Simulation summary

[r2SCAN+rVV10] Al4Sb3As in P-43m, H on Sb's site, an ordered alloy: distance from the H atom to its nearest neighbour, Al (charge 0) = 1.84 Å, displacement of the H atom from the lattice site (charge 0) = 1.42 Å, distance from the H atom to its nearest neighbour, Al (charge -1) = 1.79 Å, displacement of the H atom from the lattice site (charge -1) = 1.29 Å, distance from the H atom to its nearest neighbour, Al (charge -2) = 1.74 Å, displacement of the H atom from the lattice site (charge -2) = 1.67 Å